Computed values

* 6-atom Ag cluster on TiN(111) capped by 1 ML F occupying the N sites of the following layer, lowest-energy isomer identified, without surface reaction: GGA-PBEsol (remark: the same calculation in r2SCAN+rVV10 missed its lab check; a larger cell may hold a lower, longer shape; the program warned about an electronic state; an idealized termination) single-atom removal energy, referenced to an isolated adatom on the surface 2.52 eV